Simulation summary

Sc3RhPt3 (R-3) by r²SCAN+SOC => DOS within ~0.4 eV of E_F 0.478 states/eV per atom